Computed values

Formula; Space group; Case; Theory; Remark; Result; observed
As2TeSeBr2; No. 6; -; PET-OMat-S+D3(BJ) (machine-learned potential); -; volume 28 Å³ per atom; -
FeK2F5; No. 123; -; HSE06 hybrid DFT; -; energy of formation -2.8 eV per atom; -
P8Se11S; P1; -; rev-vdW-DF2; -; mean electron mass 0.71 electron masses; -
SnPb2S3; No. 59; +1% biaxial strain in the (001) plane, other dimensions held; sX-LDA; -; theoretical band gap 0.9 eV; -
K3Rb3H4Br2; C2; -; HISS; doubtful; hole mass (harmonic mean over directions) 3.013 m_e; -
LiCaLuF6; P3; -; r2SCAN meta-GGA; -; theoretical band gap 8.6 eV; -
AuCaAs; No. 189; -; mBEEF; doubtful; density of states within about 0.2 eV of the Fermi level 0.115 states/eV per atom; -
ordered W3Te0.5S1.5; No. 38; -; r²SCAN+rVV10; -; energy of formation 0.0 eV per atom; -
ordered In0.8Al0.2As0.8Sb0.2; No. 44; -; r2SCAN meta-GGA; doubtful: the gap is so narrow that the bands may be inverted; hole mass (harmonic mean over directions) 0.058 m_e; -
L12 Pd3Fe; -; spins alternating (111) planes; r²SCAN+SOC; -; net moment 0.0 μB per atom; Pd3Fe (Cu3Au type, Pm-3m): saturation moment per atom 1.09 μB (0 K, ordered state)
NiAs-type ScTe; -; -0.8% uniaxial strain along [11-20]; MS2; -; volume 25 Å³ per atom; -
NiRhSi3Ge; No. 8; -; HSE06 hybrid DFT; doubtful: it includes the strain energy of another functional's geometry; energy relative to the Pm order 9.091 meV/atom; -
PbSn2HgSe4; Imma; Imma order with 46% unlike pairs; PET-OMat-S (machine-learned potential); -; energy relative to the P2/m order -0.013 meV/atom; -
ordered Sr0.5Ca0.5Co2C2; No. 97; -; r²SCAN+rVV10; -; density of states within about 0.2 eV of the Fermi level 0.520 states/eV per atom; -
Ga3AlBSb5; R3m; -; TASK; -; density of states within about 0.2 eV of the Fermi level 0.028 states/eV per atom; -
Pd2AsTe3; No. 164; -; PET-OMat-S (machine-learned potential); -; volume 24 Å³ per atom; -
rutile VO2; No. 136; +2.25% shear strain between [110] and [001]; PET-OMat-S (machine-learned potential); doubtful: it relaxed to a cell whose proportions differ from the given one's by over 8%; "energy relative to the unstrained cell 1.813 meV/atom; shear stress 2.536 GPa"; -
MoMn3Nb2; No. 166; -; DFT (PBEsol); -; lowest optical phonon at the zone centre (negative if imaginary) 134.4 cm⁻¹; -
TiZrCN; R3m; -0.8% uniaxial strain along [1-100]; r2SCAN meta-GGA; -; "lattice constant a 3.152 Å; lattice constant c 15.53 Å; density 6.128 g/cm³; mean distance to the nearest neighbour 2.203 Å; shortest distance from C to its first shell of neighbours 2.169 Å; longest distance from C to its first shell of neighbours 2.285 Å"; -
Ru7NiV2Si6; No. 42; -1.5% biaxial strain in the (001) plane; DFT (PBEsol); -; volume 12 Å³ per atom; -
cubic K2SiF6; No. 225; -; DFT (PBEsol); -; "lowest optical phonon at the zone centre (negative if imaginary) 49.85 cm⁻¹; mean electronic relative permittivity 1.920; long-wavelength refractive index (mean over directions) 1.385; birefringence (extraordinary less ordinary index) 0.000"; refractive index 1.339 (single crystal, at 589 nm, 298 K)
Pd2ZrMg; No. 119; -; MACE-MPA-0 (machine-learned potential); -; "transverse speed of sound in a polycrystal 1.829 km/s; elastic Debye temperature 235.1 K"; -
Al4AgMgBa2; No. 12; -0.8% uniaxial strain along [010]; PET-OMat-S (machine-learned potential); -; volume 29 Å³ per atom; -
HgAg2Br2I2; No. 1; -; r2SCAN meta-GGA; -; energy of formation -0.5 eV per atom; -
NiFe2Mn; No. 123; +1.6% biaxial strain in the (001) plane; DFT (PBEsol); doubtful; net moment 0.8 μB per atom; -
VMnKF6; No. 149; -1% biaxial strain in the (0001) plane; HSE06 hybrid DFT; -; "largest spin moment on one atom 4.648 μB; energy relative to the unstrained cell 1.111 meV/atom; mean in-plane stress, positive in tension -0.977 GPa"; -
AlGa2P3; No. 22; -; DFT (PBEsol); -; density of states within about 0.2 eV of the Fermi level 0.324 states/eV per atom; -
Zn5NiPdSr; No. 44; -; PET-OMat-S (machine-learned potential); -; energy of formation -0.3 eV per atom; -
Ga3AlIn2Se6; No. 2; P-1 order with 40% unlike pairs; r²SCAN+D3(BJ); doubtful: it includes the strain energy of another functional's geometry; energy relative to the Cm order 1.327 meV/atom; -
BaPbHf2O6; Pmm2; +2.25% shear strain between [001] and [010]; r2SCAN meta-GGA; -; mean electron mass 0.93 electron masses; -
ZnNiCo2Lu4; No. 166; -; HSE06 hybrid DFT; -; "elastic constant C33 167.2 GPa; elastic constant C44 42.96 GPa; Poisson's ratio (Hill average) 0.291; longitudinal speed of sound in a polycrystal 3.822 km/s; transverse speed of sound in a polycrystal 2.075 km/s; elastic Debye temperature 261.4 K"; -
AuWBa2O6; No. 12; -; BEEF-vdW; doubtful: it includes the strain energy of another functional's geometry; energy of formation -2.1 eV per atom; -